Calculated properties

At the TM level, a substitutional Cl impurity at the S site (site 1 of 8) in Hf₂ZrNbS₈ in P3m1 (site fraction 1/32) shows a D(E) averaged from about 0.4 eV below to about 0.4 eV above EF of 0.308 states/eV per atom. At the r2SCAN+SOC level, a substitutional Sn impurity at the Ta site in a sheet of PtTa₂Se₆ (site fraction 1/6) shows a D(E) averaged from about 0.4 eV below to about 0.4 eV above EF of 0.228 states/eV per atom. At the r2SCAN level, MgHf₂Ti₃Ni₆ in Immm shows a D(E) averaged from about 0.4 eV below to about 0.4 eV above EF of 0.813 states/eV per atom and a MgTi₅Ni₆–MgHf₅Ni₆ mixing energy (Immm endmembers as reference) of -1.621 meV per atom. At the LDA level, a substitutional Ta impurity at the vanadium site in tetragonal VIr (site fraction 1/16) shows a D(E) averaged from about 0.4 eV below to about 0.4 eV above EF of 1.050 states/eV per atom. According to r2SCAN, a substitutional Mg impurity at the In site (site 1 of 2) in Ca₂In₃ in Fdd2 (site fraction 1/18) has a D(E) averaged from about 0.4 eV below to about 0.4 eV above EF of 0.469 states/eV per atom. At the HSE06 level, a substitutional Ta impurity at the Ti site in ordered Hf₀.₇₅Ti₀.₂₅C in C2/m (site fraction 1/6) shows a D(E) averaged from about 0.4 eV below to about 0.4 eV above EF of 0.108 states/eV per atom. According to optB88-vdW, WSiGe in Cmmm has a D(E) averaged from about 0.4 eV below to about 0.4 eV above EF of 0.197 states/eV per atom. At the r2SCAN+D3(BJ)-ATM level, Pd₅CuSe₈ in I4̄m2 shows a D(E) averaged from about 0.4 eV below to about 0.4 eV above EF of 0.468 states/eV per atom. At the r2SCAN level, a substitutional N impurity at the B site in Mg₂Rh₅B₄ in Fmmm (with 8.33% nitrogen) shows a D(E) averaged from about 0.4 eV below to about 0.4 eV above EF of 0.189 states/eV per atom. According to WC, a substitutional In impurity at the Al site in Sr₃Al₂Sn₄ in C2/m (site fraction 1/6) has a D(E) averaged from about 0.4 eV below to about 0.4 eV above EF of 0.242 states/eV per atom. At the AM05 level, a neutral O interstitial in RuNi3Si4 in R3 (32-atom cell) shows a D(E) averaged from about 0.4 eV below to about 0.4 eV above EF of 0.268 states/eV per atom. According to r2SCAN, N substituting for S (next to 1 Cu, 1 Mn and 2 Zr) in CuMnZrS4 in Imma (1 in 16) has a D(E) averaged from about 0.4 eV below to about 0.4 eV above EF of 0.261 states/eV per atom, a spin polarization near the Fermi level of 87.10 %, a total magnetic moment per cell of 15 μ_B and a largest on-site spin moment of 3.883 μ_B.